{"compound": "Sr2SnTiO6", "space_group": "I4/m", "method": "HSEsol", "calculated lowest direct band-gap energy E_dir [eV]": 4.704}